Simulation summary

Task: estimate the DFT-r2SCAN result for a neutral V_S center in Nb₂CS MAX phase (No. 194) (S-rich).
Answer: formation energy 2.72 eV

Task: estimate the DFT-r2SCAN result for a neutral V_Ba center in rhombohedral barium bismuthate (Ba-rich).
Answer: formation energy 6.72 eV

Task: estimate the DFT-r2SCAN result for a neutral V_Mg center in magnesium orthotitanate (No. 91) (lattice site 4a (0 0.25 0), μ_Mg at the Mg-rich limit).
Answer: formation energy 9.33 eV

Q: What does DFT-r2SCAN give for a neutral V_B center in Sr₇Zr(BO₃)₆ (No. 148) (B-rich)?
A: The formation energy is 8.49 eV.

Q: What does DFT-r2SCAN give for a neutral V_Zn center in La₂PdZn₃ (No. 25) (Wyckoff 1d, x = 0.5, y = 0.5, z = 0.15, zinc-rich growth conditions)?
A: The formation energy is 0.99 eV.

Task: estimate the r²SCAN+U result for a neutral V_P center in CrP₂O₇ (No. 4) (lattice site 2a (0.39 0.32 0.0), μ_P at the P-rich limit).
Answer: formation energy 9.89 eV

Q: What does DFT-r2SCAN give for a neutral V_Sr center in SrSi₂O₅ (No. 64) (Sr-rich)?
A: The formation energy is 9.26 eV.

Q: What does r²SCAN+rVV10 give for a neutral Si vacancy in Ba3SiI2 (Fddd) (Si-rich)?
A: The formation energy is 1.40 eV.

Q: What does DFT-r2SCAN give for a neutral Ta vacancy in Sr2Ta2O7 (Cmcm) (site 4c at 0 0.16 0.25, Ta-rich)?
A: The formation energy is 14.70 eV.

Q: What does DFT-r2SCAN give for a neutral Al vacancy in ZnGaAlO4 (Imma) (Al-rich)?
A: The formation energy is 12.90 eV.

Task: estimate the DFT-r2SCAN result for a neutral V_Ta center in Mg₃Ta₂O₈ (No. 64) (Ta-rich).
Answer: formation energy 14.53 eV

Q: What does DFT-r2SCAN give for a neutral V_P center in TiRuP (No. 189) (lattice site 1a (0 0 0), μ_P at the P-rich limit)?
A: The formation energy is 2.62 eV.

Q: What does DFT-r2SCAN give for a neutral V_Bi center in scheelite-type LiBiF₄ (Bi-rich)?
A: The formation energy is 9.45 eV.

Q: What does DFT-r2SCAN give for a neutral V_O center in Hf₂ON₂ (No. 139) (O-rich)?
A: The formation energy is 6.71 eV.

Q: What does r²SCAN+rVV10 give for a neutral S vacancy in GeSiS3 (P21/c) (site 4e at 0.05 0.66 0.9, S-rich)?
A: The formation energy is 2.19 eV.

Task: estimate the DFT-r2SCAN result for a neutral V_S center in kiddcreekite (Cu₆SnWS₈) (Wyckoff 16e, x = 0.38, y = 0.38, z = 0.38, sulfur-rich growth conditions).
Answer: formation energy 2.25 eV

Q: What does DFT-r2SCAN give for a neutral O vacancy in LaTa7O19 (P-6c2) (site 4h at 1/3 2/3 0.17, O-rich)?
A: The formation energy is 4.71 eV.

Q: What does DFT-r2SCAN give for a neutral V_Fe center in Fe₇Co₂ (No. 164) (lattice site 1a (0 0 0), μ_Fe at the Fe-rich limit)?
A: The formation energy is 1.63 eV.

Task: estimate the r²SCAN+rVV10 result for a neutral V_C center in BaC₂O₄·2H₂O (No. 14) (Wyckoff 4e, x = 0.21, y = 0.7, z = 0.42, carbon-rich growth conditions).
Answer: formation energy 3.02 eV

Task: estimate the DFT-r2SCAN result for a neutral V_Ge center in SrPtGe (No. 198) (Ge-rich).
Answer: formation energy 2.60 eV

Q: What does DFT-r2SCAN give for a neutral V_O center in orthorhombic antimony trioxide (No. 56) (4c site (0.25, 0.25, 0.52), under O-rich conditions)?
A: The formation energy is 3.56 eV.

Q: What does DFT-r2SCAN give for a neutral W vacancy in W7Mo (Im-3m) (site 8c at 0.25 0.25 0.25, W-rich)?
A: The formation energy is 3.50 eV.

Q: What does DFT-r2SCAN give for a neutral V_Y center in YZnGe (No. 194) (2b lattice site, (x, y, z) = (0, 0, 0.25), Y-rich chemical potential limit)?
A: The formation energy is 2.92 eV.

Q: What does DFT-r2SCAN give for a neutral V_Fe center in Fe₂Pd₇ (No. 69) (Fe-rich)?
A: The formation energy is 1.61 eV.